* gaseous Sn(OMe)2⁻, doublet, anion of: dimethoxotin: ωB97X-D3(BJ) Hirshfeld partial charge on tin -0.10 e, Hirshfeld charge on each methoxy ligand -0.45 e, spin population (Hirshfeld) of the tin atom 0.87, sum of Hirshfeld atomic spin populations within each methoxy group 0.07
* gaseous SnCl2(NEtMe)⁻, singlet, anion of: dichloro(ethylmethylamido)tin: ωB97X-D3(BJ) Hirshfeld partial charge on tin 0.19 e, lowest Cl Hirshfeld atomic charge -0.41 e, highest net charge on an individual chlorine atom from Hirshfeld population analysis -0.37 e, stockholder (Hirshfeld) charge on the ethyl(methyl)amido ligand -0.42 e
* gaseous SnF4(PMe3)⁺, doublet, cation of: tetrafluoro(trimethylphosphine)tin: ωB97X-D3(BJ) Hirshfeld partial charge on tin 0.97 e, lowest F Hirshfeld atomic charge -0.24 e, highest net charge on an individual fluorine atom from Hirshfeld population analysis -0.20 e, Hirshfeld charge on the trimethylphosphine ligand 0.95 e, spin population (Hirshfeld) of the tin atom 0.04, lowest Hirshfeld spin population on a single F atom 0.00
* gaseous SnClI3, name: chlorotriiodotin: ωB97X-D3(BJ) Hirshfeld partial charge on tin 0.35 e, Hirshfeld partial charge on chlorine -0.18 e, Hirshfeld net atomic charge on each iodine -0.06 e
* gaseous Sn(GeH3)Cl3, name: trichloro(germyl)tin: ωB97X-D3(BJ) Hirshfeld partial charge on tin 0.44 e, Hirshfeld charge on the germyl ligand 0.13 e, Hirshfeld net atomic charge on each chlorine -0.19 e
* gaseous SnH3Et⁺, doublet, in loosely held pieces, cation of: ethyltrihydridotin: ωB97X-D3(BJ) Hirshfeld partial charge on tin 0.72 e, spin population (Hirshfeld) of the tin atom 0.62
* gaseous SnMe3F⁺, doublet, cation of: fluorotrimethyltin: ωB97X-D3(BJ) Hirshfeld partial charge on tin 0.79 e, least positive Hirshfeld charge on one methyl ligand 0.09 e, maximum Hirshfeld charge on a single methyl ligand 0.31 e, Hirshfeld partial charge on fluorine -0.27 e, spin population (Hirshfeld) of the tin atom 0.16, minimum stockholder (Hirshfeld) spin population summed over the atoms of one methyl ligand 0.05
* gaseous SnMe2(OH)2⁺, doublet, cation of: dihydroxodimethyltin: ωB97X-D3(BJ) Hirshfeld partial charge on tin 0.81 e, Hirshfeld group charge of each methyl ligand 0.07 e, Hirshfeld q(OH) per ligand 0.02 e, spin population (Hirshfeld) of the tin atom 0.00, Hirshfeld N$_{α}$ − N$_{β}$ for each methyl ligand 0, Hirshfeld spin population per hydroxo ligand 0.50
* gaseous SnFBr, name: bromofluorotin: ωB97X-D3(BJ) Hirshfeld partial charge on tin 0.54 e, Hirshfeld partial charge on fluorine -0.32 e, Hirshfeld partial charge on bromine -0.22 e
* gaseous SnCl4(PMe3)⁺, doublet, in loosely held pieces, cation of: tetrachloro(trimethylphosphine)tin: ωB97X-D3(BJ) Hirshfeld partial charge on tin 0.57 e, lowest Cl Hirshfeld atomic charge -0.11 e, highest net charge on an individual chlorine atom from Hirshfeld population analysis -0.07 e, spin population (Hirshfeld) of the tin atom 0.02, lowest Hirshfeld spin population on a single Cl atom 0.00, max. Hirshfeld spin on any one Cl atom 0.03
* gaseous SnH2(iPr), name: dihydrido(isopropyl)tin: ωB97X-D3(BJ) Hirshfeld partial charge on tin 0.26 e, Hirshfeld charge per terminal H on the central Sn atom -0.10 e, Hirshfeld charge on the isopropyl group -0.06 e, spin population (Hirshfeld) of the tin atom 0.77, Hirshfeld ρ$_{s}$ per terminal H at the central Sn 0.05, Hirshfeld spin population on the isopropyl ligand 0.12
* gaseous SnHEt⁻, doublet, anion of: ethylhydridotin: ωB97X-D3(BJ) Hirshfeld partial charge on tin -0.42 e, Hirshfeld charge of the lone H atom attached to the central Sn atom -0.20 e, ethyl ligand charge (Hirshfeld) -0.38 e, spin population (Hirshfeld) of the tin atom 0.88, Hirshfeld spin population on the terminal H atom bonded to the central Sn 0.02, ethyl ligand spin population from Hirshfeld analysis 0.09
* gaseous SnH2⁻, doublet, anion of: tin dihydride: ωB97X-D3(BJ) Hirshfeld partial charge on tin -0.59 e, Hirshfeld net atomic charge on each hydrogen -0.20 e, spin population (Hirshfeld) of the tin atom 0.95, per-atom H Hirshfeld spin population 0.03
* gaseous SnMe(OMe)3, name: trimethoxo(methyl)tin: ωB97X-D3(BJ) Hirshfeld partial charge on tin 0.74 e, methyl ligand Hirshfeld charge q(Me) -0.01 e, Hirshfeld charge on each methoxy ligand -0.24 e
* gaseous SnH2Br, name: bromodihydridotin: ωB97X-D3(BJ) Hirshfeld partial charge on tin 0.34 e, Hirshfeld net atomic charge on each hydrogen -0.07 e, Hirshfeld partial charge on bromine -0.19 e, spin population (Hirshfeld) of the tin atom 0.73, per-atom H Hirshfeld spin population 0.08, spin population (Hirshfeld) of the bromine atom 0.10
* gaseous SnCl3(OSiH3)⁺, doublet, cation of: trichloro(siloxo)tin: ωB97X-D3(BJ) (remark: the ion is at best metastable) Hirshfeld partial charge on tin 0.70 e, lowest Cl Hirshfeld atomic charge -0.06 e, highest net charge on an individual chlorine atom from Hirshfeld population analysis -0.04 e, Hirshfeld charge on the siloxo ligand 0.45 e, spin population (Hirshfeld) of the tin atom 0.01, lowest Hirshfeld spin population on a single Cl atom 0.00
* gaseous SnMe3(dmp)⁺, doublet, rearranged, cation of: (3-dimethylaminopropyl)trimethyltin: ωB97X-D3(BJ) Hirshfeld partial charge on tin 0.58 e, spin population (Hirshfeld) of the tin atom 0.04
* gaseous SnMe2(OMe)⁻, singlet, anion of: methoxodimethyltin: ωB97X-D3(BJ) Hirshfeld partial charge on tin 0.05 e, Hirshfeld group charge of each methyl ligand -0.31 e, methoxo ligand charge (Hirshfeld) -0.43 e
* gaseous SnMe3(CH2Ph), name: (benzyl)trimethyltin: ωB97X-D3(BJ) Hirshfeld partial charge on tin 0.51 e, Hirshfeld group charge of each methyl ligand -0.13 e, Hirshfeld charge on the benzyl ligand -0.13 e
* gaseous SnF4(PMe3)⁻, doublet, anion of: tetrafluoro(trimethylphosphine)tin: ωB97X-D3(BJ) Hirshfeld partial charge on tin 0.39 e, lowest F Hirshfeld atomic charge -0.39 e, highest net charge on an individual fluorine atom from Hirshfeld population analysis -0.34 e, Hirshfeld charge on the trimethylphosphine ligand 0.11 e, spin population (Hirshfeld) of the tin atom 0.58, lowest Hirshfeld spin population on a single F atom 0.01
* gaseous SnClI, name: chloroiodotin: ωB97X-D3(BJ) Hirshfeld partial charge on tin 0.42 e, Hirshfeld partial charge on chlorine -0.25 e, Hirshfeld partial charge on iodine -0.17 e
* gaseous SnMe2Et, name: ethyldimethyltin: ωB97X-D3(BJ) Hirshfeld partial charge on tin 0.36 e, Hirshfeld group charge of each methyl ligand -0.13 e, ethyl ligand charge (Hirshfeld) -0.11 e, spin population (Hirshfeld) of the tin atom 0.73, Hirshfeld N$_{α}$ − N$_{β}$ for each methyl ligand 0.09, ethyl ligand spin population from Hirshfeld analysis 0.10
* gaseous SnH3(SiMe3), name: trihydrido(trimethylsilyl)tin: ωB97X-D3(BJ) Hirshfeld partial charge on tin 0.23 e, Hirshfeld charge per terminal H on the central Sn atom -0.10 e, Hirshfeld charge on the trimethylsilyl ligand 0.07 e
* gaseous SnH2(NH2)⁻, singlet, anion of: amidodihydridotin: ωB97X-D3(BJ) Hirshfeld partial charge on tin -0.23 e, lowest Hirshfeld charge on a terminal H atom bonded to the central Sn -0.21 e, most positive Hirshfeld partial charge on a single terminal H at the Sn centre -0.20 e, Hirshfeld group charge q(NH2) of the amido ligand -0.36 e
* gaseous SnCl2(NHMe2)⁺, doublet, cation of: dichloro(dimethylamine)tin: ωB97X-D3(BJ) Hirshfeld partial charge on tin 0.65 e, Hirshfeld net atomic charge on each chlorine -0.08 e, Hirshfeld charge on the dimethylamine ligand 0.51 e, spin population (Hirshfeld) of the tin atom 0.59, per-atom Cl Hirshfeld spin population 0.15, Hirshfeld spin population on the dimethylamine ligand 0.1
* gaseous SnMe(CF3), name: methyl(trifluoromethyl)tin: ωB97X-D3(BJ) Hirshfeld partial charge on tin 0.41 e, methyl ligand Hirshfeld charge q(Me) -0.14 e, Hirshfeld charge on the CF₃ group -0.27 e
* gaseous SnCl(OH)3, name: chlorotrihydroxotin: ωB97X-D3(BJ) Hirshfeld partial charge on tin 0.76 e, Hirshfeld partial charge on chlorine -0.18 e, Hirshfeld q(OH) per ligand -0.19 e
* gaseous SnMe3(OMe)⁻, doublet, anion of: methoxotrimethyltin: ωB97X-D3(BJ) (remark: the ion is at best metastable) Hirshfeld partial charge on tin 0.28 e, least positive Hirshfeld charge on one methyl ligand -0.30 e, maximum Hirshfeld charge on a single methyl ligand -0.25 e, methoxo ligand charge (Hirshfeld) -0.48 e, spin population (Hirshfeld) of the tin atom 0.55, minimum stockholder (Hirshfeld) spin population summed over the atoms of one methyl ligand 0.02
* gaseous SnCl3(O2CH), name: trichloro(formato)tin: ωB97X-D3(BJ) Hirshfeld partial charge on tin 0.62 e, lowest Cl Hirshfeld atomic charge -0.17 e, highest net charge on an individual chlorine atom from Hirshfeld population analysis -0.15 e, Hirshfeld charge on the formato ligand -0.16 e
* gaseous SnMeI2, name: diiodo(methyl)tin: ωB97X-D3(BJ) Hirshfeld partial charge on tin 0.34 e, methyl ligand Hirshfeld charge q(Me) -0.06 e, Hirshfeld net atomic charge on each iodine -0.14 e, spin population (Hirshfeld) of the tin atom 0.57, net Hirshfeld spin population (α − β) on Me 0.15, per-atom I Hirshfeld spin population 0.14
* gaseous SnCl4(NMe3)⁻, doublet, anion of: tetrachloro(trimethylamine)tin: ωB97X-D3(BJ) Hirshfeld partial charge on tin 0.37 e, lowest Cl Hirshfeld atomic charge -0.36 e, highest net charge on an individual chlorine atom from Hirshfeld population analysis -0.29 e, Hirshfeld charge on the trimethylamine ligand -0.02 e, spin population (Hirshfeld) of the tin atom 0.38, lowest Hirshfeld spin population on a single Cl atom 0.06
* gaseous Sn(O)Me2, name: dimethyloxotin: ωB97X-D3(BJ) Hirshfeld partial charge on tin 0.66 e, Hirshfeld partial charge on oxygen -0.53 e, Hirshfeld group charge of each methyl ligand -0.07 e